Compound  Space group  Case  Theory  Result
ScCo$_{4}$Au  F$\bar{4}$3m  neutral Sc antisite on the Au site, cell size N$_{atoms}$ = 24  r²SCAN  mean density of states in a window of roughly ±0.4 eV centred on E$_{F}$ 0.794 states/eV per atom; spin polarization ratio near the Fermi energy -57.48 %; net spin magnetic moment per cell 23.27 Bohr magnetons; largest on-site spin moment 1.735 Bohr magnetons
La2AgAl7  P-4m2  neutral La-on-Al antisite (site 2 of 5), 40-atom cell  r²SCAN+D3(BJ)-ATM+SOC  mean density of states in a window of roughly ±0.4 eV centred on E$_{F}$ 0.375 states/eV per atom